r2SCAN meta-GGA gives LaSi2 (P6/mmm) an intrinsic resistivity at 300 K of 31.6 uOhm cm. Measurements on LaSi2 (I41/amd) find a resistivity of 236 μΩ cm (293 K).
r2SCAN meta-GGA gives rock-salt scandium monoselenide (Fm-3m) an intrinsic resistivity at 300 K of 55.8 uOhm cm.
r2SCAN meta-GGA gives hexagonal ZnLiGe (P-6m2) an intrinsic resistivity at 300 K of 18.4 uOhm cm.
r2SCAN meta-GGA gives tetragonal Sn2MoNb4Ti (P-4m2) an intrinsic resistivity at 300 K of 198.8 uOhm cm.